PBEsol ΔSCF on r2SCAN+rVV10 geometries predicts that a C atom (in C8H20N2OTa; bonded to 2 H, N and C; one of 2 alike) of the adsorbed product of the step O-Ta(NtBu)(NEt2)2* + H2O → O-Ta(NtBu)(NEt2)(OH)* + HNEt2 (earlier: Ta(NtBu)(NEt2)3 binds at O-H and loses NEt2 as HNEt2) on surface-hydroxylated m-HfO₂(1̄11) (2.3 OH_t and 2.3 OH_br per nm²) (at a coverage of 0.76/nm²) (remark: not checked against measurements; the product may have lower forms) has a core-level C 1s binding-energy shift (relative to C bonded to 2 H, N and C in gaseous Ta(NtBu)(NEt2)3, a mean over 6 such atoms) of 0.15 eV.

r2SCAN+rVV10 gives the etch step (*O)SiF3 + HF(g) + H2O(g) → *OH + H2O(g) + SiF4(g) (HF breaking the last Si-O back bond, with H2O as the proton's relay; once the site has reacted with 1 HF) on SiO₂ (amorphous, F coverage 4.1 nm⁻²) (surface Si with pre-reaction bonds to F of 1.56, 1.57 and 1.57 Å and to O of 1.61 Å, of which the 1.61 Å one breaks, lateral cell area 1.45 nm²) (remark: not checked against measurements; one patch of a glass that a learned potential made; one site of one small amorphous model; the surface is metastable, as it has a lower form) a ΔE_ads of the co-adsorbed reactant pair (negative if favorable) of -1.14 eV, a reaction energy from separated reactants to separated products of -0.20 eV, an energy of the separated products relative to the separated reactants for the best site found of -0.26 eV, an energy change on forming the adsorbed products from the separated reactants of -1.24 eV and a product desorption energy (total for both gas molecules) of 1.05 eV.